Relaxed structures from a DFT study of Bi on As's site at the As core of the Frank partial of vacancy type in GaAs (F-43m)

They can include metastable forms and reference structures, such as a clean host or a free molecule. Learned potentials proposed many of the starting structures, and made any amorphous part.

The defect in the dipole's cell (As307BiGa308, charge +2), relaxed in r2SCAN:
616
Lattice="21.3215 -21.2769 -1.8854 20.0624 21.2769 1.9412 0 0 16.0337" pbc="T T T"
Ga 10.267 -3.699 -0.055
Ga 26.281 -11.033 0.038
As 26.29 -8.578 0.036
Ga 21.702 -7.755 0.048
Ga 28.537 -7.612 0.018
Ga 14.817 -7.408 0.049
As 33.067 -7.443 0.042
Ga 7.861 -6.665 0.039
As 21.712 -5.31 0.045
As 28.514 -5.204 0.027
As 14.851 -4.964 0.04
Ga 24.013 -4.542 0.039
Ga 17.204 -4.346 0.048
As 7.898 -4.191 0.027
Ga 30.558 -3.881 0.04
Ga 3.35 -2.956 0.03
As 24.108 -2.109 0.036
Ga 29.546 -1.697 0.04
Ga 26.372 -1.223 0.023
As 3.494 -0.47 0.042
As 19.103 -18.344 0.092
Ga 21.487 -17.578 0.097
As 21.578 -15.116 0.074
Ga 23.931 -14.333 0.067
Ga 16.945 -14.106 0.075
As 23.965 -11.871 0.053
As 17.001 -11.64 0.064
Ga 19.347 -10.952 0.061
Ga 12.433 -10.416 0.071
As 19.38 -8.502 0.053
As 12.447 -7.956 0.077
Ga 35.275 -6.256 0.06
As 35.281 -3.733 0.055
Ga 37.64 -2.851 0.059
As 17.26 -1.921 0.071
Ga 19.579 -1.176 0.056
As 37.711 -0.356 0.051
Bi 12.435 1.666 0.497
Ga 9.419 7.637 1.839
As 14.095 7.661 1.939
As 9.51 10.079 1.899
Ga 11.681 11.353 1.93
Ga 29.674 -10.608 2.049
As 29.757 -8.149 2.049
Ga 25.15 -7.764 2.043
As 25.153 -5.314 2.041
Ga 27.412 -4.384 2.03
As 31.89 -4.27 2.047
Ga 13.728 -4.109 2.035
As 4.503 -3.833 2.031
Ga 6.889 -3.17 2.032
As 27.733 -1.954 2.032
As 13.694 -1.672 2.043
Ga 23.004 -1.248 2.044
As 7.17 -0.648 2.023
As 34.069 -0.307 2.043
Ga 4.8 0.323 2.021
Ga 31.879 0.991 2.031
As 22.999 1.179 2.046
Ga 25.308 1.955 2.035
As 4.946 2.825 2.021
As 32.158 3.474 2.023
Ga 7.331 3.634 2.048
Ga 34.543 4.027 2.024
As 25.306 4.362 2.027
Ga 27.653 4.926 2.022
Ga 20.846 5.307 2.035
As 7.337 6.207 1.958
As 34.651 6.514 2.011
As 27.727 7.361 2.007
As 20.851 7.744 2.002
Ga 30.107 7.858 2.008
Ga 23.167 8.481 2.002
Ga 16.346 8.591 1.975
As 30.125 10.318 1.997
As 23.188 10.924 1.986
As 16.309 11.03 1.959
Ga 25.529 11.598 1.99
Ga 18.617 11.869 1.971
As 25.557 14.047 1.977
As 18.638 14.323 1.96
Ga 20.977 15.105 1.969
As 21.043 17.565 1.96
As 22.671 -18.406 2.108
Ga 17.936 -17.493 2.095
As 25.108 -15.142 2.077
As 18.061 -15.014 2.079
Ga 20.42 -14.278 2.079
Ga 27.441 -14.274 2.059
As 20.478 -11.815 2.065
As 27.466 -11.777 2.054
As 13.547 -11.34 2.066
Ga 22.812 -11.043 2.058
Ga 15.9 -10.725 2.067
As 22.841 -8.586 2.051
As 15.925 -8.27 2.063
As 8.961 -7.568 2.053
Ga 18.274 -7.629 2.058
Ga 11.315 -6.978 2.055
Ga 31.892 -6.778 2.053
As 18.299 -5.189 2.058
As 11.325 -4.483 2.056
Ga 20.615 -4.456 2.051
Ga 34.058 -2.933 2.053
As 20.696 -2.019 2.053
Ga 16.101 -1.079 2.053
Ga 38.949 0.454 2.053
As 16.259 1.315 2.087
Ga 18.537 2.094 2.06
As 18.555 4.524 2.061
Ga 13.988 5.275 2.161
As 11.539 4.816 2.59
As 12.703 1.643 3.423
As 10.832 6.944 3.689
Ga 12.906 8.303 3.923
As 12.893 10.727 3.937
As 12.45 -7.939 4.037
Ga 28.508 -7.575 4.042
As 28.499 -5.179 4.043
Ga 24.016 -4.544 4.046
Ga 30.556 -3.878 4.049
Ga 3.35 -2.958 4.029
As 24.109 -2.11 4.05
As 17.245 -1.905 4.048
Ga 29.547 -1.695 4.026
Ga 19.565 -1.165 4.043
Ga 26.374 -1.227 4.046
As 3.499 -0.474 4.002
Ga 1.157 0.398 3.998
As 30.54 0.5 4.04
Ga 35.361 0.513 4.039
As 26.406 1.153 4.047
Ga 21.872 2.021 4.048
Ga 15.045 2.143 4.017
As 35.618 3.044 4.033
Ga 3.732 3.659 4.01
As 28.739 4.12 4.046
As 21.922 4.455 4.047
Ga 31.128 4.476 4.04
Ga 24.231 5.196 4.048
As 31.212 6.935 4.018
Ga 33.577 7.475 4.018
As 24.276 7.626 4.007
As 17.444 7.79 3.999
Ga 26.617 8.276 3.991
Ga 19.744 8.594 4.006
As 26.645 10.712 3.988
As 19.752 11.039 3.982
Ga 29.021 11.245 3.999
Ga 15.136 11.781 3.963
Ga 22.079 11.8 3.988
As 15.15 14.254 3.951
As 22.121 14.256 3.975
Ga 24.473 14.969 3.985
Ga 17.469 15.132 3.962
As 17.503 17.599 3.952
Ga 19.871 18.4 3.96
As 19.969 20.877 3.95
As 19.105 -18.346 4.104
Ga 21.488 -17.583 4.113
As 21.576 -15.12 4.088
Ga 23.927 -14.338 4.084
Ga 16.943 -14.111 4.08
As 23.956 -11.875 4.067
As 17.002 -11.645 4.068
Ga 19.347 -10.953 4.068
Ga 26.266 -11.034 4.058
Ga 12.439 -10.398 4.055
As 26.279 -8.576 4.052
As 19.382 -8.502 4.061
Ga 21.704 -7.756 4.055
As 33.076 -7.467 4.053
Ga 14.812 -7.366 4.062
Ga 7.857 -6.637 4.057
Ga 35.277 -6.262 4.066
As 21.715 -5.311 4.053
As 14.836 -4.917 4.062
Ga 17.193 -4.326 4.059
As 7.897 -4.16 4.059
As 35.282 -3.737 4.054
Ga 37.639 -2.851 4.067
Ga 12.652 -0.683 4.093
As 37.71 -0.356 4.056
As 19.568 1.265 4.089
As 8.51 2.628 4.067
As 15.18 4.527 4.111
Ga 17.448 5.363 4.056
Ga 10.261 -3.637 4.162
Ga 8.228 0.119 4.151
Ga 10.941 3.175 4.302
As 10.329 -1.209 4.795
Ga 28.621 1.829 4.801
Ga 9.553 7.321 5.836
As 7.339 6.155 5.921
As 9.601 9.872 5.857
Ga 11.686 11.314 5.943
As 27.484 -11.798 6.048
Ga 29.711 -10.664 5.975
As 29.772 -8.188 6.014
Ga 31.892 -6.783 6.049
Ga 27.41 -4.372 6.049
As 4.464 -3.849 6.041
As 27.751 -1.946 6.046
Ga 22.978 -1.258 6.049
Ga 4.653 0.342 6.036
Ga 31.938 0.87 6.042
As 22.951 1.169 6.048
Ga 25.231 1.916 6.04
As 4.937 2.824 6.014
As 32.155 3.41 6.032
Ga 7.346 3.616 6.044
Ga 34.528 4.018 6.035
As 25.347 4.344 6.034
Ga 27.678 5.063 6.029
As 34.649 6.506 6.025
As 13.992 7.533 5.956
As 27.713 7.46 6.015
As 20.86 7.738 6.006
Ga 30.11 7.881 6.016
Ga 16.253 8.523 5.994
Ga 23.174 8.485 6.009
As 30.134 10.336 6.006
As 23.191 10.925 5.994
As 16.284 10.983 5.972
Ga 25.535 11.586 5.999
Ga 18.595 11.847 5.983
As 25.562 14.04 5.99
As 18.628 14.308 5.969
Ga 20.97 15.097 5.976
As 21.041 17.559 5.964
As 22.687 -18.406 6.122
Ga 17.933 -17.494 6.103
As 25.13 -15.144 6.085
As 18.058 -15.015 6.087
Ga 20.414 -14.278 6.087
Ga 27.482 -14.302 6.065
As 20.475 -11.815 6.073
As 13.538 -11.319 6.071
Ga 22.806 -11.041 6.069
Ga 15.897 -10.73 6.067
As 22.839 -8.584 6.06
As 15.924 -8.281 6.054
Ga 25.146 -7.758 6.054
As 8.973 -7.572 6.056
Ga 18.269 -7.63 6.062
Ga 11.356 -7.092 6.065
As 25.154 -5.309 6.051
As 18.294 -5.193 6.058
As 11.407 -4.658 6.062
Ga 20.608 -4.46 6.054
As 31.891 -4.271 6.052
Ga 13.734 -3.984 6.061
Ga 6.827 -3.167 6.062
Ga 34.073 -2.952 6.06
As 20.664 -2.025 6.054
As 13.84 -1.527 6.075
Ga 16.199 -1.023 6.063
As 6.911 -0.633 6.085
As 34.129 -0.339 6.052
Ga 38.957 0.45 6.061
As 16.056 1.38 6.12
Ga 18.397 2.117 6.073
As 18.51 4.541 6.081
Ga 13.901 5.09 6.099
Ga 20.815 5.298 6.05
As 12.1 3.447 6.401
As 10.374 -1.18 7.322
Ga 28.621 1.831 7.273
As 10.721 6.837 7.891
Ga 28.533 -7.608 8.029
Ga 14.812 -7.388 8.048
As 28.512 -5.202 8.04
As 14.846 -4.951 8.031
As 7.912 -4.17 8.041
Ga 10.273 -3.617 7.963
Ga 3.348 -2.957 8.047
As 24.11 -2.109 8.047
Ga 26.372 -1.221 8.038
Ga 8.324 0.203 7.961
Ga 1.153 0.399 8.039
As 30.538 0.5 8.04
As 26.408 1.158 8.032
As 19.574 1.26 8.042
As 35.616 3.041 8.04
Ga 3.759 3.658 8.018
As 28.739 4.125 8.015
As 21.926 4.452 8.046
Ga 31.128 4.479 8.02
Ga 24.232 5.194 8.02
As 31.212 6.938 8.018
Ga 33.573 7.491 8.022
As 24.272 7.624 8.018
As 17.447 7.783 7.994
Ga 12.834 8.205 7.96
Ga 26.612 8.274 8.036
Ga 19.744 8.587 8
As 12.876 10.664 7.953
As 26.64 10.708 8.013
As 19.75 11.033 7.988
Ga 29.012 11.246 8.008
Ga 15.114 11.76 7.969
Ga 22.075 11.794 7.994
As 15.143 14.243 7.96
As 22.11 14.247 7.983
Ga 24.459 14.957 7.988
Ga 17.464 15.128 7.969
As 17.504 17.598 7.959
Ga 19.876 18.402 7.968
As 19.993 20.879 7.959
As 19.103 -18.345 8.11
Ga 21.486 -17.579 8.114
As 21.577 -15.117 8.091
Ga 23.929 -14.333 8.082
Ga 16.944 -14.107 8.088
As 23.963 -11.872 8.069
As 17.002 -11.642 8.073
Ga 19.345 -10.952 8.075
Ga 26.279 -11.033 8.052
Ga 12.431 -10.409 8.085
As 26.288 -8.578 8.052
As 19.381 -8.502 8.065
As 12.447 -7.952 8.089
Ga 21.702 -7.755 8.062
As 33.071 -7.458 8.06
Ga 7.864 -6.643 8.055
Ga 35.276 -6.262 8.076
As 21.713 -5.31 8.056
Ga 24.013 -4.542 8.053
Ga 17.194 -4.328 8.06
Ga 30.557 -3.881 8.055
As 35.282 -3.737 8.072
Ga 37.639 -2.853 8.076
As 17.246 -1.908 8.076
Ga 29.548 -1.696 8.056
Ga 19.565 -1.171 8.069
Ga 12.693 -0.578 8.065
As 3.49 -0.471 8.062
As 37.711 -0.357 8.069
Ga 35.361 0.51 8.064
Ga 21.875 2.019 8.052
As 8.573 2.819 8.064
As 15.105 4.528 8.144
Ga 17.388 5.356 8.09
Ga 14.951 2.125 8.223
Ga 10.713 4.315 8.215
As 12.591 1.749 8.896
Ga 9.47 7.566 9.832
As 9.534 10.025 9.907
Ga 11.686 11.333 9.946
Ga 29.675 -10.608 10.034
Ga 27.41 -4.382 10.043
Ga 13.732 -4.128 10.037
As 4.5 -3.837 10.048
Ga 6.886 -3.174 10.044
As 27.731 -1.953 10.046
As 13.712 -1.729 10.022
As 7.162 -0.658 10.032
Ga 4.803 0.319 10.039
Ga 31.878 0.992 10.048
Ga 25.311 1.955 10.047
As 4.968 2.82 10.04
As 32.158 3.474 10.039
Ga 7.369 3.619 10.05
Ga 34.542 4.027 10.04
As 25.305 4.362 10.042
Ga 27.651 4.928 10.038
Ga 20.832 5.307 10.048
As 7.355 6.19 9.973
As 34.651 6.513 10.027
As 27.727 7.361 10.023
As 14.094 7.655 9.966
As 20.846 7.744 10.016
Ga 30.105 7.862 10.024
Ga 23.162 8.482 10.018
Ga 16.342 8.587 9.995
As 30.125 10.32 10.012
As 23.188 10.925 10.002
As 16.309 11.026 9.978
Ga 25.528 11.604 10.006
Ga 18.615 11.867 9.988
As 25.562 14.052 9.994
As 18.637 14.322 9.977
Ga 20.976 15.104 9.985
As 21.042 17.563 9.977
As 22.675 -18.407 10.122
Ga 17.935 -17.492 10.111
As 25.108 -15.144 10.089
As 18.06 -15.013 10.095
Ga 20.418 -14.277 10.094
Ga 27.441 -14.277 10.059
As 20.476 -11.814 10.08
As 27.466 -11.779 10.063
As 13.548 -11.343 10.077
Ga 22.81 -11.042 10.073
Ga 15.901 -10.73 10.073
As 22.839 -8.585 10.066
As 15.929 -8.281 10.056
As 29.757 -8.15 10.052
Ga 25.147 -7.763 10.057
As 8.957 -7.572 10.065
Ga 18.273 -7.631 10.067
Ga 11.308 -6.98 10.063
Ga 31.892 -6.778 10.063
As 25.152 -5.313 10.056
As 18.304 -5.193 10.059
As 11.325 -4.494 10.054
Ga 20.617 -4.458 10.061
As 31.89 -4.272 10.061
Ga 34.057 -2.934 10.068
As 20.702 -2.022 10.055
Ga 23.008 -1.249 10.055
Ga 16.091 -1.082 10.07
As 34.068 -0.308 10.06
Ga 38.949 0.453 10.071
As 23.005 1.178 10.051
As 16.266 1.311 10.082
Ga 18.536 2.097 10.067
As 18.539 4.525 10.067
Ga 13.985 5.267 10.177
As 11.567 4.747 10.65
As 12.773 1.47 11.424
As 10.838 6.894 11.727
Ga 12.895 8.279 11.945
As 12.45 -7.953 12.042
Ga 28.508 -7.574 12.047
As 14.861 -4.982 12.04
Ga 3.35 -2.961 12.044
As 17.274 -1.924 12.04
Ga 29.546 -1.694 12.037
Ga 19.586 -1.175 12.05
As 3.502 -0.476 12.02
Ga 1.159 0.397 12.016
Ga 15.074 2.107 12.021
As 35.617 3.045 12.049
Ga 3.738 3.657 12.017
As 31.211 6.934 12.033
Ga 33.575 7.474 12.032
As 24.274 7.623 12.021
As 17.44 7.779 12.018
Ga 26.614 8.275 12.005
Ga 19.74 8.588 12.023
As 12.893 10.71 11.961
As 26.641 10.708 12.003
As 19.749 11.034 11.999
Ga 29.015 11.244 12.013
Ga 15.134 11.773 11.98
Ga 22.076 11.796 12.004
As 15.149 14.249 11.969
As 22.118 14.252 11.992
Ga 24.47 14.965 11.999
Ga 17.468 15.129 11.979
As 17.502 17.597 11.969
Ga 19.87 18.399 11.977
As 19.968 20.875 11.97
As 19.104 -18.344 12.119
Ga 21.488 -17.582 12.126
As 21.575 -15.119 12.102
Ga 23.926 -14.336 12.095
Ga 16.943 -14.109 12.096
As 23.956 -11.873 12.081
As 17 -11.643 12.083
Ga 19.346 -10.953 12.084
Ga 26.266 -11.032 12.066
Ga 12.436 -10.408 12.066
As 26.279 -8.575 12.065
As 19.381 -8.503 12.074
Ga 21.703 -7.756 12.071
As 33.073 -7.46 12.067
Ga 14.821 -7.413 12.065
Ga 7.851 -6.651 12.069
Ga 35.276 -6.26 12.081
As 21.714 -5.311 12.067
As 28.497 -5.179 12.055
Ga 24.016 -4.544 12.063
Ga 17.205 -4.345 12.065
As 7.892 -4.178 12.071
Ga 30.554 -3.877 12.061
As 35.281 -3.736 12.071
Ga 37.639 -2.85 12.083
As 24.109 -2.111 12.064
Ga 26.374 -1.229 12.062
Ga 12.686 -0.841 12.072
As 37.709 -0.355 12.073
As 30.538 0.501 12.057
Ga 35.36 0.513 12.055
As 26.403 1.151 12.064
As 19.595 1.255 12.079
Ga 21.889 2.019 12.054
As 8.55 2.598 12.093
As 28.738 4.117 12.061
As 15.178 4.497 12.126
As 21.922 4.453 12.056
Ga 31.126 4.476 12.055
Ga 24.229 5.195 12.062
Ga 17.447 5.349 12.075
Ga 10.262 -3.682 12.153
Ga 8.231 0.097 12.152
Ga 11.027 2.997 12.293
As 10.339 -1.263 12.777
Ga 28.617 1.828 12.818
Ga 9.513 7.37 13.816
As 7.327 6.161 13.93
As 9.584 9.905 13.858
Ga 29.7 -10.645 13.984
As 29.768 -8.173 14.026
Ga 13.769 -4.129 14.045
As 13.927 -1.691 13.991
As 4.941 2.824 14.023
As 32.155 3.41 14.048
Ga 7.348 3.618 14.044
As 25.346 4.342 14.048
Ga 27.676 5.06 14.043
As 34.649 6.506 14.04
As 13.995 7.536 13.99
As 27.711 7.457 14.03
As 20.862 7.734 14.021
Ga 30.107 7.876 14.03
Ga 16.263 8.524 14.015
Ga 23.175 8.481 14.024
As 30.131 10.33 14.019
As 23.188 10.921 14.009
As 16.284 10.983 13.992
Ga 11.681 11.326 13.953
Ga 25.532 11.58 14.013
Ga 18.596 11.845 14
As 25.556 14.033 14.005
As 18.627 14.306 13.986
Ga 20.969 15.095 13.992
As 21.041 17.558 13.981
As 22.685 -18.404 14.134
Ga 17.933 -17.491 14.119
As 25.125 -15.142 14.098
As 18.057 -15.011 14.105
Ga 20.415 -14.276 14.103
Ga 27.472 -14.295 14.077
As 20.475 -11.813 14.091
As 27.48 -11.793 14.061
As 13.537 -11.321 14.087
Ga 22.808 -11.04 14.085
Ga 15.899 -10.738 14.089
As 22.839 -8.583 14.078
As 15.925 -8.29 14.078
Ga 25.147 -7.759 14.071
As 8.968 -7.586 14.07
Ga 18.271 -7.637 14.079
Ga 11.356 -7.126 14.075
Ga 31.89 -6.772 14.062
As 25.153 -5.309 14.069
As 18.296 -5.2 14.075
As 11.412 -4.696 14.064
Ga 20.611 -4.464 14.072
Ga 27.411 -4.377 14.066
As 31.888 -4.263 14.067
As 4.465 -3.852 14.057
Ga 6.831 -3.182 14.074
Ga 34.072 -2.948 14.076
As 20.67 -2.029 14.071
As 27.75 -1.95 14.064
Ga 22.983 -1.259 14.067
Ga 16.26 -1.069 14.068
As 6.926 -0.643 14.099
As 34.128 -0.337 14.068
Ga 4.66 0.34 14.05
Ga 38.957 0.452 14.078
Ga 31.936 0.87 14.058
As 22.951 1.167 14.066
As 16.14 1.338 14.081
Ga 25.23 1.913 14.058
Ga 18.459 2.102 14.069
Ga 34.527 4.018 14.051
As 18.522 4.53 14.094
Ga 20.825 5.294 14.064
Ga 14.002 5.101 14.153
As 11.987 3.683 14.483
As 10.346 -1.266 15.292
Ga 28.619 1.829 15.291
Ga 12.726 -0.985 15.929
As 10.645 6.982 15.897
Ga 8.318 0.216 15.983
Ga 3.755 3.66 16.028
As 28.738 4.124 16.031
Ga 31.128 4.477 16.036
Ga 24.236 5.192 16.036
As 31.211 6.936 16.034
Ga 33.573 7.488 16.038
As 24.272 7.621 16.034
As 17.455 7.781 16.012
Ga 12.831 8.233 15.982
Ga 19.754 8.586 16.017
As 12.869 10.683 15.967
As 26.637 10.702 16.029
As 19.751 11.032 16.005
Ga 29.01 11.233 16.023
Ga 15.114 11.767 15.986
Ga 22.077 11.792 16.01
As 15.142 14.248 15.976
As 22.11 14.246 16
Ga 24.458 14.954 16.002
Ga 17.465 15.129 15.986
As 17.504 17.6 15.976
Ga 19.877 18.402 15.984
As 19.992 20.88 15.975
Ga 1.155 0.4 16.053
As 30.537 0.5 16.057
Ga 35.361 0.512 16.08
As 26.405 1.156 16.053
As 19.582 1.255 16.069
Ga 21.881 2.016 16.075
As 8.548 2.864 16.088
As 35.617 3.042 16.056
As 21.93 4.45 16.063
Ga 17.428 5.354 16.113
Ga 26.613 8.269 16.051
Ga 15.096 2.077 16.155
As 15.151 4.495 16.189
Ga 10.556 4.546 16.274
